When TiPd5Sn (space group P4/mmm) is calculated with r2SCAN, the CIE 1976 lightness is 86, the CIELAB a* is 0.00, the b* (CIELAB color) is 4 and the chroma in the CIE L*a*b* colour space is 4. When orthorhombic NiHf3C (space group Cmcm, no. 63) is calculated with r2SCAN, the CIE 1976 lightness is 78, the CIELAB a* is -2, the b* (CIELAB color) is 11 and the chroma in the CIE L*a*b* colour space is 11. When Sr2CaPt4Ge3 (space group P-4m2) is calculated with r2SCAN, the CIE 1976 lightness is 73, the CIELAB a* is -1, the b* (CIELAB color) is 8 and the chroma in the CIE L*a*b* colour space is 8. When tetragonal GaMg2Y (space group P4/mmm, no. 123) is calculated with r2SCAN, the CIE 1976 lightness is 82, the CIELAB a* is -3, the b* (CIELAB color) is 1 and the chroma in the CIE L*a*b* colour space is 4.